Simulation summary

formula, space group, theory, remark, energy of mixing from Ba3Nb2O8 and Ba3Ta2O8 in the R-3m structure [meV/atom]
Ba3TaNbO8, R3m, r2SCAN, doubtful: the cell and its end members may not have kept one structure, 0.014